Relaxed structures from a DFT study of a Si dangling bond (backed by one Ge, one O and one Si) near the interface of HfO2/SiO2 on Si0.5Ge0.5(001) strained to Si

They can include metastable forms and reference structures, such as a clean host or a free molecule. Learned potentials proposed many of the starting structures, and made any amorphous part.

A reaction's end (Ge40H5Hf33O130SSi82, net moment 1 μB), relaxed in r2SCAN:
291
Lattice="10.8885 0 0 0 10.8885 0 1.0953 -0.3708 38.3968" pbc="T T T"
O 2.861 2.736 0.001
O 8.327 8.112 0.05
Si 9.473 9.263 0.138
Si 4.046 3.852 0.16
Si 1.984 7.044 0.238
Si 4.052 9.425 0.222
Si 1.608 1.729 0.267
Si 7.226 6.957 0.345
Si 7.498 1.799 0.424
Si 9.133 3.607 0.432
Si 0.218 8.099 1.432
Si 2.848 0.08 1.488
Si 5.661 2.742 1.538
Ge 5.617 8.215 1.528
Si 8.491 0.035 1.566
Si 3.04 5.479 1.573
Ge 0.087 2.785 1.673
Si 8.324 5.4 1.676
Si 4.27 1.37 2.903
Si 9.78 6.78 2.93
Ge 1.557 9.504 2.879
Ge 7.032 9.591 2.938
Ge 1.568 4.184 2.972
Ge 4.333 6.829 3.025
Ge 9.767 1.307 3.104
Ge 6.945 4.079 3.061
Si 5.601 0.015 4.336
Si 2.933 2.734 4.298
Si 2.94 8.213 4.349
Si 8.404 8.161 4.287
Si 8.375 2.724 4.413
Si 0.189 5.48 4.399
Ge 0.274 10.826 4.445
Ge 5.651 5.474 4.492
Ge 1.592 6.831 5.749
Ge 6.997 1.347 5.754
Ge 1.634 1.397 5.794
Ge 4.208 4.079 5.794
Si 9.742 4.088 5.781
Ge 7.088 6.865 5.815
Si 4.292 9.543 5.766
Ge 9.692 9.493 5.785
Si 2.974 0.011 7.182
Si 8.373 0.019 7.169
Ge 5.636 2.726 7.178
Si 11.081 2.721 7.172
Si 8.415 5.439 7.186
Si 2.924 5.494 7.19
Ge 11.092 8.146 7.197
Si 5.642 8.192 7.176
Ge 4.288 1.374 8.627
Si 9.72 1.365 8.559
Ge 1.578 4.097 8.557
Ge 7.021 4.102 8.592
Si 4.31 6.811 8.569
Ge 9.716 6.796 8.635
Ge 1.591 9.541 8.577
Ge 7.04 9.539 8.578
Si 11.031 -0.032 9.931
Ge 5.697 0.022 10.033
Si 8.367 2.701 9.971
Si 2.973 2.808 9.988
Ge 11.098 5.419 10.034
Si 5.632 5.45 9.983
Si 2.982 8.173 9.952
Si 8.38 8.194 10.02
Ge 1.579 1.341 11.2
Si 4.334 4.124 11.44
Ge 9.645 4.08 11.419
Ge 1.627 6.833 11.372
Ge 7.012 6.799 11.39
Ge 4.32 9.513 11.407
Si 9.713 9.54 11.417
Ge 7.061 1.387 11.496
Si 2.952 0.092 12.646
Ge 11.047 2.58 12.651
Si 11.113 8.181 12.73
Si 2.992 5.509 12.802
Si 8.363 -0.068 12.904
Si 5.669 2.769 12.876
Si 8.353 5.508 12.855
Ge 5.68 8.148 12.896
Ge 1.571 4 13.92
Ge 1.63 9.602 14.018
Si 4.288 1.328 14.143
Ge 9.747 1.285 14.249
Ge 7.002 4.155 14.333
Si 9.825 6.947 14.322
Ge 4.191 6.901 14.374
Ge 7.044 9.498 14.446
Si 10.977 5.168 15.276
H 10.451 8.062 15.279
Si 2.65 2.481 15.353
Si 0.535 0.17 15.5
Si 8.739 2.991 15.506
Si 3.278 8.844 15.544
Si 5.092 10.453 15.499
Si 5.787 5.755 15.666
Si 8.177 7.805 15.833
O 1.582 1.366 15.877
O 9.894 4.094 15.952
O 6.942 6.799 16.155
H 2.513 5.29 16.363
S 1.523 6.189 16.491
O 3.06 3.255 16.731
O 8.196 2.223 16.839
H 5.363 0.051 16.883
O 11.183 10.317 16.945
O 5.05 5.354 17.064
O 2.567 8.894 17.051
O 8.853 8.031 17.316
Si 1.269 9.414 17.899
O 6.475 3.54 18.231
Si 7.864 2.713 18.346
Si 2.587 3.296 18.288
O 10.041 5.882 18.334
O 1.056 3.859 18.44
Si 5.29 4.61 18.473
Si 9.79 7.475 18.53
O 11.212 8.245 18.506
O 2.708 1.806 18.875
O 9.224 3.458 18.854
O 3.81 4.14 18.976
Si 10.516 4.463 18.991
O 1.871 10.228 19.157
O 7.45 1.486 19.288
O 5.914 5.554 19.633
Si 2.069 0.755 19.909
O 9.03 7.725 19.971
O 0.602 1.361 20.279
O 6.698 10.066 20.32
Si 7.556 0.547 20.586
O 10.746 4.735 20.558
O 9.159 0.285 20.757
Si 6.391 5.188 21.143
O 2.959 0.594 21.24
Si 10.402 1.063 21.409
O 7.843 4.543 21.407
Si 9.219 7.994 21.561
Hf 6.016 8.804 21.651
O 5.298 4.153 21.786
O 6.394 6.665 21.836
O 10.383 8.964 21.917
O 7.103 1.209 21.981
O 3.272 5.764 22.001
Hf 9.732 4.477 22.165
O 4.161 8.24 22.219
O 10.028 2.433 22.265
O 9.345 6.587 22.422
O 7.876 8.57 22.389
O 2.861 3.151 22.52
Si 3.902 4.371 22.538
O 1.562 7.701 22.488
O 11.043 0.29 22.683
Si 3.027 7.192 22.705
O 5.411 10.283 22.912
Hf 3.164 1.044 23.151
O 11.307 4.825 23.482
Hf 0.705 9.242 23.46
O 2.596 9.96 23.631
Hf 7.598 6.643 23.664
Hf 6.595 0.856 23.872
O 4.925 1.972 23.925
O 1.596 1.819 24.08
O 3.853 4.611 24.194
O 6.484 5.016 24.151
Hf 10.443 1.545 24.31
O 8.873 4.869 24.285
O 8.417 1.984 24.35
O 3.361 7.215 24.381
O 5.896 7.623 24.368
Hf 1.857 3.835 24.512
Hf 4.453 9.198 24.457
O 11.476 7.834 24.994
Hf 10.444 6.038 25.067
O 8.744 7.457 25.12
O 10.649 10.6 25.073
O 6.235 10.153 25.226
Hf 7.517 3.613 25.345
Hf 5.057 5.933 25.318
O 3.731 0.349 25.387
O 11.011 3.087 25.599
O 1.395 5.488 25.803
O 6.595 1.675 25.888
Hf 4.561 2.207 26.064
O 2.733 3.015 26.236
O 5.605 4.02 26.263
Hf 2.172 7.323 26.341
O 3.733 8.78 26.361
O 6.717 6.275 26.655
O 3.776 6.031 26.84
O 9.805 5.999 26.942
O 8.616 9.772 26.857
Hf 6.831 -0.243 27.092
Hf 8.314 7.59 27.116
Hf 10.535 10.418 27.125
O 1.47 0.777 27.178
O 8.014 3.76 27.237
O 1.297 9.122 27.201
Hf 3.035 10.477 27.235
O 9.94 1.453 27.36
Hf 0.957 2.717 27.492
O 4.709 0.885 27.686
O 6.51 8.814 27.887
Hf 6.527 4.916 28.223
O 1.963 6.907 28.403
O 9.991 7.95 28.351
O 7.286 1.132 28.525
O 10.407 3.915 28.533
Hf 8.895 2.496 28.706
O 2.259 3.796 28.651
O 4.924 3.661 28.778
Hf 3.395 5.477 28.822
O 8.04 6.175 28.88
Hf 9.972 5.856 29.081
O 5.243 6.385 29.178
O 2.788 9.723 29.196
O 10.638 10.337 29.208
Hf 0.852 8.513 29.31
Hf 5.62 1.88 29.537
O 0.948 1.869 29.675
O 7.319 3.471 29.733
Hf 5.788 8.324 29.718
O 5.432 10.481 29.989
O 3.751 1.505 30.226
O 11.087 6.937 30.444
Hf 2.382 2.97 30.528
O 9.3 1.883 30.601
O 2.933 5.113 30.71
O 7.405 8.2 30.696
Hf 3.629 10.36 30.847
Hf 10.922 0.492 30.915
O 9.557 4.669 31.064
O 4.421 8.464 31.212
O 0.94 9.361 31.217
O 5.871 2.508 31.567
Hf 7.951 3.244 31.723
O 1.969 0.856 31.929
O 1.077 3.689 31.974
Si 10.597 4.502 32.279
Si 7.732 8.403 32.265
O 3.521 3.378 32.401
O 7.098 4.929 32.403
O 9.192 7.843 32.534
Hf 11.185 7.867 32.471
O 9.901 0.093 32.603
O 2.414 7.211 32.587
O 7.481 9.952 32.632
Si 4.853 2.601 32.843
Hf 2.533 5.183 32.785
O 11.254 5.811 32.949
O 7.824 1.704 32.953
O 3.237 9.836 33.022
O 6.52 7.59 33.083
Si 8.427 0.245 33.244
O 4.285 1.116 33.212
Si 2.772 0.473 33.315
O 4.747 5.941 33.267
Hf 4.078 7.949 33.283
O 9.782 3.576 33.374
Si 6.396 5.937 33.418
O 5.462 3.32 34.175
O 11.22 8.718 34.262
O 1.948 0.772 34.634
O 2.46 5.193 34.746
O 7.208 5.839 34.831
O 8.281 0.061 34.867
Si 10.004 3.427 35.037
O 3.439 7.611 35.141
O 11.528 2.873 35.384
O 3.507 2.541 35.65
O 8.804 2.508 35.573
O 9.67 4.912 35.568
O 9.283 7.464 35.571
Si 5.134 2.796 35.702
Si 10.781 8.134 35.694
O 6.213 1.563 35.835
Si 1.978 1.95 35.758
Si 8.517 6.051 35.784
Si 2.466 6.446 35.765
Si 7.826 1.238 35.875
O 11.847 6.973 36.056
O 10.844 9.213 36.939
O 5.471 3.794 36.951
O 1.894 1.248 37.216
O 2.895 5.874 37.226
O 7.917 5.95 37.29
O 8.162 0.775 37.375
H 5.754 9.602 37.377
H 10.704 3.654 37.496
O 4.027 7.934 38.201

A reaction's end (Ge40H5Hf33O130SSi82, net moment 1 μB), relaxed in r2SCAN:
291
Lattice="10.8885 0 0 0 10.8885 0 1.0953 -0.3708 38.3968" pbc="T T T"
O 8.325 8.109 0.044
Si 9.471 9.259 0.145
Si 4.043 3.848 0.166
Si 1.981 7.043 0.248
Si 4.047 9.424 0.231
Si 1.604 1.728 0.27
Si 7.223 6.956 0.35
Si 7.494 1.797 0.432
Si 9.128 3.604 0.438
Si 0.213 8.096 1.442
Si 2.841 0.079 1.494
Si 5.655 2.738 1.546
Ge 5.614 8.214 1.534
Si 8.488 0.031 1.572
Si 3.037 5.475 1.58
Ge 0.084 2.784 1.676
Si 8.318 5.398 1.681
Si 4.262 1.368 2.909
Si 9.772 6.777 2.937
Ge 1.55 9.505 2.889
Ge 7.03 9.589 2.945
Ge 1.563 4.183 2.979
Ge 4.331 6.827 3.03
Ge 9.763 1.305 3.11
Ge 6.938 4.077 3.068
Si 5.592 0.01 4.339
Si 2.926 2.731 4.304
Si 8.397 8.156 4.295
Si 8.367 2.72 4.417
Si 0.178 5.474 4.406
Si 2.934 8.21 4.353
Ge 5.647 5.474 4.501
Ge 0.268 10.828 4.457
Ge 6.986 1.342 5.758
Ge 1.628 1.4 5.809
Ge 4.198 4.078 5.798
Si 9.73 4.083 5.789
Ge 1.582 6.83 5.753
Ge 7.08 6.867 5.83
Si 4.283 9.54 5.771
Ge 9.684 9.489 5.793
Si 2.97 0.006 7.189
Si 8.358 0.008 7.172
Ge 5.625 2.725 7.18
Si 11.061 2.719 7.186
Si 8.408 5.434 7.196
Si 2.909 5.489 7.193
Ge 11.086 8.145 7.206
Si 5.62 8.188 7.19
Ge 4.276 1.375 8.631
Si 9.699 1.353 8.563
Ge 1.558 4.103 8.569
Ge 7.008 4.1 8.596
Si 4.28 6.809 8.577
Ge 9.707 6.795 8.642
Ge 1.587 9.543 8.585
Ge 7.023 9.534 8.586
Si 11.003 -0.05 9.929
Ge 5.684 0.026 10.036
Si 8.347 2.683 9.961
Si 2.949 2.802 9.984
Si 5.599 5.44 9.976
Si 2.963 8.17 9.964
Si 8.367 8.187 10.02
Ge 11.09 5.433 10.054
Ge 1.557 1.328 11.194
Si 4.308 4.112 11.437
Ge 9.622 4.063 11.393
Ge 6.978 6.796 11.376
Ge 1.603 6.858 11.418
Ge 4.302 9.52 11.406
Si 9.685 9.536 11.428
Ge 7.047 1.386 11.508
Si 2.923 0.08 12.64
Ge 11.02 2.574 12.638
Si 8.289 5.44 12.806
Si 3.001 5.521 12.797
Si 11.056 8.194 12.79
Si 8.35 -0.082 12.898
Si 5.61 2.749 12.869
Ge 5.692 8.194 12.886
Ge 1.59 3.982 13.897
Ge 1.602 9.623 14.045
Si 4.234 1.323 14.146
Si 9.65 6.849 14.132
Ge 9.723 1.273 14.244
Ge 6.94 4.123 14.322
Ge 4.229 6.929 14.359
Ge 7.058 9.524 14.478
Si 10.803 5.089 15.071
Si 2.635 2.492 15.365
Si 0.518 0.204 15.515
Si 8.668 2.952 15.478
H 2.252 6.446 15.529
Si 3.289 8.885 15.529
Si 5.079 10.474 15.487
Si 5.823 5.785 15.658
Si 8.251 7.823 15.769
O 1.534 1.419 15.92
O 9.823 4.08 15.925
O 7.044 6.777 16.102
S 1.452 5.953 16.528
O 3.051 3.3 16.724
O 8.173 2.206 16.845
H 5.333 0.062 16.878
H 0.975 7.16 16.864
O 2.507 8.782 17.025
O 11.188 10.324 16.958
O 5.087 5.441 17.075
O 8.958 8.038 17.253
Si 1.29 9.442 17.902
O 6.462 3.564 18.207
Si 7.843 2.731 18.337
Si 2.604 3.325 18.283
O 10.145 5.901 18.3
O 1.058 3.864 18.449
Si 5.299 4.656 18.462
Si 9.814 7.486 18.521
O 11.25 8.252 18.52
O 9.204 3.497 18.827
O 2.737 1.846 18.893
O 3.813 4.194 18.961
Si 10.515 4.46 18.999
O 1.942 10.255 19.127
O 7.436 1.529 19.312
O 5.934 5.57 19.639
Si 2.103 0.777 19.911
O 9.04 7.713 19.948
O 0.619 1.344 20.272
O 6.701 10.081 20.317
Si 7.56 0.561 20.588
O 10.729 4.743 20.56
O 9.167 0.296 20.732
Si 6.398 5.196 21.15
O 2.981 0.601 21.245
Si 10.41 1.061 21.401
O 7.846 4.543 21.414
Si 9.228 7.993 21.548
Hf 6.023 8.818 21.652
O 5.303 4.159 21.785
O 6.403 6.675 21.841
O 10.402 8.959 21.884
O 7.123 1.206 21.995
O 3.279 5.767 21.998
Hf 9.729 4.473 22.181
O 4.168 8.245 22.208
O 10.04 2.433 22.253
O 9.349 6.591 22.411
O 7.891 8.58 22.372
O 2.87 3.154 22.524
Si 3.908 4.376 22.54
O 1.572 7.703 22.481
O 11.034 0.284 22.68
Si 3.038 7.197 22.701
O 5.416 10.291 22.916
Hf 3.177 1.048 23.162
O 11.313 4.827 23.482
Hf 0.709 9.24 23.451
O 2.597 9.961 23.628
Hf 7.606 6.653 23.665
Hf 6.604 0.86 23.883
O 4.936 1.98 23.931
O 1.599 1.819 24.072
O 6.493 5.026 24.149
O 3.858 4.62 24.194
Hf 10.449 1.543 24.311
O 8.426 1.995 24.35
O 8.881 4.876 24.281
O 3.372 7.223 24.376
O 5.905 7.634 24.367
Hf 1.863 3.837 24.514
Hf 4.459 9.204 24.46
O 11.484 7.836 24.987
Hf 10.452 6.042 25.071
O 8.753 7.463 25.12
O 10.653 10.6 25.071
O 6.239 10.158 25.232
Hf 7.522 3.62 25.348
Hf 5.065 5.939 25.317
O 3.736 0.353 25.382
O 11.019 3.087 25.598
O 1.403 5.491 25.802
O 6.605 1.68 25.893
Hf 4.57 2.212 26.073
O 2.74 3.015 26.232
O 5.611 4.025 26.257
Hf 2.179 7.327 26.342
O 3.74 8.784 26.361
O 6.726 6.277 26.653
O 3.784 6.036 26.838
O 9.812 6.002 26.943
O 8.62 9.776 26.859
Hf 6.833 -0.242 27.101
Hf 8.32 7.594 27.12
Hf 10.54 10.421 27.127
O 1.475 0.779 27.174
O 8.021 3.765 27.237
O 1.302 9.123 27.199
Hf 3.038 10.479 27.238
O 9.944 1.456 27.36
Hf 0.962 2.718 27.496
O 4.716 0.881 27.683
O 6.517 8.812 27.889
Hf 6.534 4.919 28.225
O 1.97 6.911 28.402
O 9.995 7.953 28.352
O 7.293 1.135 28.528
O 10.413 3.918 28.532
O 2.267 3.796 28.648
Hf 8.901 2.499 28.71
O 4.933 3.657 28.768
Hf 3.399 5.478 28.823
O 8.045 6.18 28.879
Hf 9.977 5.858 29.087
O 5.249 6.384 29.177
O 2.791 9.729 29.196
O 10.644 10.339 29.207
Hf 0.856 8.515 29.313
Hf 5.627 1.883 29.543
O 0.952 1.871 29.67
O 7.325 3.476 29.734
Hf 5.792 8.324 29.723
O 5.439 10.482 29.988
O 3.756 1.508 30.223
O 11.094 6.938 30.442
Hf 2.385 2.971 30.53
O 9.308 1.887 30.601
O 2.938 5.112 30.708
O 7.408 8.199 30.699
Hf 3.635 10.363 30.849
Hf 10.927 0.494 30.918
O 9.562 4.673 31.061
O 4.424 8.467 31.211
O 0.941 9.363 31.218
O 5.874 2.513 31.567
Hf 7.956 3.249 31.729
O 1.973 0.86 31.926
O 1.079 3.691 31.973
Si 10.601 4.505 32.28
Si 7.736 8.402 32.269
O 3.524 3.38 32.4
O 7.099 4.932 32.402
O 9.197 7.841 32.532
Hf 11.189 7.871 32.479
O 9.904 0.095 32.602
O 2.418 7.213 32.587
O 7.487 9.951 32.632
Si 4.856 2.603 32.845
Hf 2.538 5.185 32.79
O 7.826 1.703 32.948
O 11.259 5.813 32.949
O 3.237 9.838 33.019
O 6.522 7.592 33.084
Si 8.43 0.245 33.246
O 4.288 1.115 33.204
Si 2.774 0.476 33.315
O 4.748 5.944 33.266
Hf 4.079 7.951 33.29
O 9.78 3.579 33.371
Si 6.398 5.938 33.421
O 5.463 3.321 34.176
O 11.218 8.722 34.265
O 1.948 0.775 34.63
O 2.465 5.195 34.747
O 7.208 5.839 34.833
O 8.283 0.063 34.867
Si 10.004 3.429 35.039
O 3.44 7.611 35.141
O 11.529 2.874 35.379
O 3.507 2.541 35.644
O 8.802 2.509 35.568
O 9.67 4.914 35.564
O 9.281 7.465 35.568
Si 5.134 2.796 35.706
Si 10.779 8.136 35.699
O 6.213 1.562 35.831
Si 1.978 1.951 35.76
Si 8.517 6.052 35.788
Si 2.466 6.447 35.771
Si 7.826 1.239 35.879
O 11.845 6.971 36.049
O 10.845 9.211 36.944
O 5.471 3.792 36.954
O 1.892 1.248 37.214
O 2.891 5.876 37.231
O 7.917 5.95 37.292
O 8.163 0.778 37.377
H 5.747 9.603 37.384
H 10.694 3.649 37.498
O 4.024 7.932 38.203
O 3.953 2.363 38.391

A reaction's end (Ge40H5Hf33O130SSi82, net moment 1 μB), relaxed in r2SCAN:
291
Lattice="10.8885 0 0 0 10.8885 0 1.0953 -0.3708 38.3968" pbc="T T T"
O 8.33 8.104 0.046
Si 9.475 9.256 0.148
Si 4.046 3.844 0.168
Si 1.984 7.039 0.249
Si 4.05 9.419 0.233
Si 1.608 1.723 0.27
Si 7.497 1.793 0.433
Si 9.131 3.599 0.439
Si 7.227 6.952 0.351
Si 0.217 8.092 1.445
Si 2.844 0.074 1.496
Si 5.658 2.734 1.547
Ge 5.618 8.209 1.535
Si 8.491 0.027 1.573
Si 3.04 5.471 1.581
Ge 0.087 2.779 1.678
Si 8.322 5.393 1.683
Si 4.267 1.363 2.911
Si 9.776 6.771 2.939
Ge 1.555 9.5 2.891
Ge 7.033 9.584 2.947
Ge 1.567 4.177 2.98
Ge 4.335 6.822 3.032
Ge 9.767 1.3 3.112
Ge 6.943 4.072 3.07
Si 5.596 0.004 4.342
Si 2.93 2.725 4.306
Si 8.401 8.151 4.297
Si 8.372 2.714 4.419
Si 0.183 5.467 4.408
Si 2.939 8.205 4.356
Ge 5.651 5.469 4.503
Ge 0.272 10.823 4.459
Ge 6.992 1.335 5.76
Ge 1.632 1.395 5.811
Ge 4.202 4.072 5.8
Si 9.734 4.076 5.792
Ge 1.588 6.821 5.755
Ge 7.084 6.862 5.833
Si 4.288 9.534 5.774
Ge 9.689 9.482 5.794
Si 2.974 -0.001 7.192
Si 8.364 0.001 7.175
Ge 5.628 2.718 7.181
Si 11.066 2.713 7.19
Si 8.411 5.427 7.199
Si 2.915 5.482 7.197
Ge 11.09 8.136 7.206
Si 5.625 8.183 7.194
Si 9.704 1.346 8.566
Ge 4.281 1.369 8.633
Ge 1.564 4.097 8.573
Ge 7.01 4.094 8.597
Si 4.287 6.802 8.582
Ge 9.712 6.788 8.645
Ge 1.591 9.532 8.586
Ge 7.03 9.527 8.59
Si 11.008 -0.062 9.931
Ge 5.69 0.02 10.038
Si 8.35 2.678 9.961
Si 2.955 2.795 9.988
Si 5.606 5.433 9.982
Si 2.967 8.163 9.968
Si 8.373 8.179 10.024
Ge 11.095 5.427 10.057
Ge 1.566 1.313 11.193
Si 4.31 4.107 11.443
Ge 9.627 4.054 11.394
Ge 6.987 6.787 11.384
Ge 1.607 6.852 11.423
Ge 4.313 9.509 11.408
Si 9.692 9.527 11.434
Ge 7.052 1.381 11.51
Si 2.934 0.07 12.642
Ge 11.021 2.554 12.63
Si 8.305 5.433 12.816
Si 3.005 5.517 12.806
Si 11.062 8.187 12.8
Si 8.357 -0.088 12.899
Si 5.616 2.747 12.871
Ge 5.694 8.181 12.89
Ge 1.584 3.968 13.882
Si 4.244 1.319 14.147
Ge 1.617 9.615 14.053
Ge 9.732 1.262 14.247
Si 9.662 6.84 14.152
Ge 6.948 4.118 14.326
Ge 4.228 6.927 14.367
Ge 7.062 9.514 14.472
Si 10.808 5.062 15.077
Si 2.631 2.482 15.352
Si 0.526 0.191 15.522
Si 8.673 2.938 15.482
H 1.876 6.828 15.477
Si 3.306 8.884 15.549
Si 5.095 10.473 15.487
Si 5.83 5.783 15.656
Si 8.253 7.824 15.776
O 1.543 1.408 15.931
O 9.828 4.064 15.94
O 7.049 6.773 16.11
H 2.408 5.219 16.42
S 1.392 6.113 16.531
O 3.038 3.324 16.708
O 8.175 2.186 16.845
H 5.353 0.065 16.876
O 2.536 8.801 17.044
O 11.19 10.299 16.953
O 5.08 5.433 17.069
O 8.953 8.061 17.255
Si 1.287 9.412 17.906
O 6.491 3.582 18.197
Si 7.858 2.725 18.336
Si 2.6 3.334 18.278
O 10.059 5.904 18.333
O 1.079 3.966 18.387
Si 5.314 4.655 18.459
Si 9.805 7.502 18.525
O 11.243 8.248 18.545
O 9.235 3.466 18.82
O 2.69 1.854 18.875
O 3.827 4.178 18.95
Si 10.509 4.478 18.99
O 1.923 10.255 19.127
O 7.426 1.537 19.317
O 5.931 5.574 19.638
Si 2.079 0.775 19.903
O 9.02 7.748 19.95
O 0.601 1.355 20.268
O 6.692 10.09 20.321
Si 7.551 0.568 20.593
O 10.752 4.719 20.555
O 9.156 0.301 20.741
Si 6.402 5.2 21.147
O 2.969 0.618 21.232
Si 10.401 1.069 21.404
O 7.851 4.546 21.4
Si 9.22 8.007 21.547
Hf 6.02 8.822 21.653
O 5.306 4.165 21.784
O 6.406 6.678 21.838
O 10.395 8.967 21.897
O 7.113 1.217 21.997
O 3.28 5.773 21.997
Hf 9.735 4.483 22.173
O 4.166 8.25 22.208
O 10.033 2.44 22.259
O 9.343 6.596 22.399
O 7.884 8.589 22.382
O 2.872 3.161 22.52
Si 3.911 4.383 22.539
O 1.57 7.708 22.482
O 11.035 0.293 22.679
Si 3.035 7.202 22.702
O 5.411 10.298 22.916
Hf 3.175 1.054 23.152
O 11.315 4.834 23.478
Hf 0.708 9.246 23.453
O 2.598 9.97 23.623
Hf 7.607 6.659 23.665
Hf 6.601 0.864 23.884
O 4.932 1.983 23.931
O 1.601 1.825 24.07
O 6.494 5.031 24.147
O 3.859 4.626 24.192
Hf 10.449 1.549 24.311
O 8.882 4.881 24.277
O 8.426 1.995 24.353
O 3.37 7.228 24.376
O 5.904 7.638 24.365
Hf 1.864 3.842 24.511
Hf 4.456 9.21 24.46
O 11.484 7.84 24.989
Hf 10.453 6.045 25.071
O 8.755 7.466 25.12
O 10.656 10.605 25.071
O 6.239 10.161 25.231
Hf 7.522 3.624 25.346
Hf 5.066 5.944 25.317
O 3.736 0.355 25.384
O 11.02 3.093 25.596
O 1.404 5.495 25.801
O 6.603 1.684 25.892
Hf 4.569 2.215 26.072
O 2.739 3.02 26.231
O 5.611 4.029 26.255
Hf 2.179 7.33 26.342
O 3.74 8.787 26.362
O 6.727 6.281 26.652
O 3.784 6.04 26.837
O 9.813 6.005 26.943
O 8.622 9.779 26.858
Hf 6.834 -0.239 27.1
Hf 8.322 7.597 27.12
Hf 10.541 10.425 27.127
O 1.476 0.784 27.175
O 8.022 3.768 27.235
O 1.303 9.127 27.2
Hf 3.039 10.483 27.24
O 9.946 1.461 27.358
Hf 0.963 2.723 27.494
O 4.717 0.885 27.685
O 6.519 8.815 27.889
Hf 6.535 4.922 28.223
O 1.971 6.914 28.402
O 9.996 7.955 28.353
O 7.294 1.138 28.527
O 10.414 3.922 28.532
O 2.268 3.799 28.648
Hf 8.902 2.502 28.709
O 4.934 3.66 28.767
Hf 3.4 5.481 28.822
O 8.045 6.182 28.878
Hf 9.977 5.861 29.088
O 5.25 6.386 29.176
O 2.792 9.732 29.198
O 10.645 10.343 29.206
Hf 0.857 8.518 29.313
Hf 5.628 1.886 29.541
O 0.953 1.874 29.671
O 7.326 3.479 29.733
Hf 5.794 8.326 29.723
O 5.441 10.485 29.988
O 3.758 1.511 30.223
O 11.095 6.94 30.443
Hf 2.387 2.974 30.53
O 9.308 1.89 30.6
O 2.94 5.114 30.708
O 7.409 8.2 30.699
Hf 3.638 10.366 30.849
Hf 10.928 0.497 30.917
O 9.564 4.675 31.062
O 4.427 8.469 31.211
O 0.94 9.365 31.219
O 5.876 2.516 31.566
Hf 7.957 3.25 31.728
O 1.974 0.861 31.925
O 1.081 3.694 31.973
Si 10.602 4.507 32.281
Si 7.737 8.404 32.269
O 3.526 3.382 32.4
O 7.102 4.934 32.403
O 9.198 7.843 32.533
Hf 11.191 7.872 32.48
O 9.906 0.098 32.602
O 2.419 7.215 32.587
O 7.488 9.954 32.631
Si 4.858 2.605 32.845
Hf 2.539 5.187 32.79
O 7.827 1.706 32.948
O 11.26 5.815 32.95
O 3.238 9.839 33.018
O 6.525 7.594 33.086
Si 8.431 0.248 33.246
O 4.29 1.116 33.202
Si 2.776 0.477 33.315
O 4.75 5.946 33.267
Hf 4.081 7.953 33.29
O 9.783 3.58 33.372
Si 6.4 5.94 33.422
O 5.465 3.321 34.177
O 11.22 8.722 34.267
O 1.949 0.775 34.63
O 2.467 5.195 34.746
O 7.21 5.84 34.833
O 8.285 0.063 34.867
Si 10.006 3.429 35.04
O 3.442 7.611 35.142
O 11.531 2.874 35.38
O 3.509 2.54 35.645
O 8.805 2.508 35.569
O 9.672 4.913 35.565
O 9.284 7.465 35.57
Si 5.137 2.795 35.707
Si 10.782 8.135 35.7
O 6.216 1.561 35.831
Si 1.981 1.95 35.761
Si 8.519 6.051 35.789
Si 2.468 6.446 35.771
Si 7.829 1.239 35.879
O 11.848 6.97 36.05
O 10.848 9.209 36.947
O 5.474 3.789 36.956
O 1.895 1.245 37.215
O 2.894 5.874 37.231
O 7.919 5.947 37.293
O 8.165 0.776 37.377
H 5.751 9.599 37.386
H 10.698 3.644 37.5
O 4.027 7.928 38.206
O 3.957 2.358 38.392
